Simulation summary

| compound | case | theory | remark | result |
|---|---|---|---|---|
| OH-terminated amorphous Al2O3 (7.2 OH nm⁻²) | reaction OH* + OctPO3H2 → C8H18O3P* + H2O (OctPO3H2 = octylphosphonic acid), supercell area of 2.22 nm² | rev-vdW-DF2//r²SCAN+rVV10 | not checked against measurements; one patch of a glass that a learned potential made; other bonds change too; the path is probably at a poor site; the slab has a lower form | energy change of reaction from isolated reactants to adsorbed products -1.43 eV; reaction energy including product desorption, relative to the separated reactants -0.94 eV; ΔE_des (gaseous product) 0.50 eV |
| dissociation of SiBrI3* into SiBrI2* and I* on the Si-terminated TiSi(210) surface (lattice parameters b < c < a) | - | r²SCAN+rVV10//rev-vdW-DF2 | not checked against measurements; an adsorbate has partly split | surface reaction energy ΔE, each adsorbate in its own cell -0.88 eV |
| Cl atom transfer from adsorbed WCl3 to the Si-terminated (112) surface of tetragonal WSi2, leaving WCl2* | - | r²SCAN+rVV10//rev-vdW-DF2 | this method puts whole depositions too far uphill | surface reaction energy ΔE, each adsorbate in its own cell -0.47 eV |
| *NCH2CH2N → *NCH2CHN + *H on the Al/Ni-terminated NiAl(110) facet | - | RPBE//rev-vdW-DF2 | not checked against measurements | surface reaction energy ΔE, each adsorbate in its own cell 0.51 eV |
| bond scission in COH* to give OH* and a carbon adatom on the Si-terminated PtSi(011) facet (axes ordered b < a < c) | - | r²SCAN+rVV10//rev-vdW-DF2 | not checked against measurements; the surface itself rearranges | surface reaction energy ΔE, each adsorbate in its own cell -0.86 eV |
| bare Co(0001) | reaction hexyne → C6H9* + H* (by C-H scission; hexyne = 3-hexyne), 0.84 nm² cell | rev-vdW-DF2//r²SCAN+rVV10 | not checked against measurements | reaction energy from the separated reactants to the adsorbed products, with the surface annealed -2.77 eV |
| *Al(CH2CHCH2)I2 → *Al(CH2CHCH2)I + *I on the Al/Rh-terminated RhAl(110) facet | - | rev-vdW-DF2 | this method puts whole depositions too far uphill | surface reaction energy ΔE, each adsorbate in its own cell -0.12 eV |
| OH-terminated α-cristobalite SiO2(101) (single silanols, 4.9 OH/nm²) | reaction aniline → NHPh* + H* (by N-H scission, opening one of the surface's Si-O bonds), supercell area of 1.63 nm² | rev-vdW-DF2//r²SCAN+rVV10 | not checked against measurements | energy change of reaction from isolated reactants to adsorbed products 0.79 eV |
| the reaction CHNH2* → CNH2* + H* on Si-terminated ZrSi2(021) (axes c < a < b) | - | RPBE//rev-vdW-DF2 | not checked against measurements | surface reaction energy ΔE, each adsorbate in its own cell 0.39 eV |
| the reaction BN(C(CH3)(NCH3))(CH3)* → Me-amd* + B* on Ir(111) | Me-amd: N,N'-dimethylacetamidinate | r²SCAN+rVV10//rev-vdW-DF2 | not checked against measurements | surface reaction energy ΔE, each adsorbate in its own cell 0.73 eV |
| reaction MoCp2* + H* → Mo(Cp)* + CpH* on Mo/Si-terminated tetragonal MoSi2(110) | - | r²SCAN+rVV10//rev-vdW-DF2 | this method puts whole depositions too far uphill | surface reaction energy ΔE, each adsorbate in its own cell -0.43 eV |
| SiHCl2(ads) → SiHCl(ads) + Cl(ads) on the Rh(111) surface | - | rev-vdW-DF2 | not checked against measurements | surface reaction energy ΔE, each adsorbate in its own cell -0.65 eV |
| W(110) (clean surface) | reaction Mo(cht)(CO)3 → C10H7MoO3* + H* (by C-H scission; Mo(cht)(CO)3 = tricarbonyl(cycloheptatriene)molybdenum) at a full inhibitor layer of trimethoxy(propyl)silane (bound by Si(nPr)(OMe)3 → SiC5H13O2* + CH2O* + ½ H2; 2.0 per nm²), supercell area of 1.48 nm² | optB88-vdW//r²SCAN+rVV10 | not checked against measurements; a product has no bond to the surface, and might desorb; the inhibitors move aside, over an unknown barrier | energy change of reaction from isolated reactants to adsorbed products -0.61 eV |
| the reaction Al(CH3CH(CH2)CH3)2(Cp)* → Al(CH3CH(CH2)CH3)(Cp)* + CH3CH(CH2)CH3* on Al/Sc-terminated Al3Sc(111) | - | optB88-vdW//rev-vdW-DF2 | this method puts whole depositions too far uphill | surface reaction energy ΔE, each adsorbate in its own cell -0.08 eV |
| AlN(0001), with NH2 on three in four of the top Al atoms and NH3 on the rest | reaction N-H* + Ru(PhEt)(Et-chd) → N-Ru(Et-chd)(PhEt·H)* (Ru(PhEt)(Et-chd) = (1-ethyl-1,4-cyclohexadiene)(ethylbenzene)ruthenium), 1.00 nm² cell | optB88-vdW//r²SCAN+rVV10 | not checked against measurements; includes a surface proton's move; the polar slab has an unscreened field | energy change of reaction from isolated reactants to adsorbed products 0.66 eV |
| elementary step CH3C(CH)CHC(CH2)CH3* + O* → CH3C(CH)CHC(CH)CH3* + OH* on Ru(10-15) | - | r²SCAN+rVV10//rev-vdW-DF2 | not checked against measurements | surface reaction energy ΔE, each adsorbate in its own cell 0.04 eV |